DFT results

DFT-r2SCAN run on ScCrN2(10-11) surface [#166], terminated by half a plane of Cr over N finished: outer atoms move out from slab middle (Cr) = -0.35 Å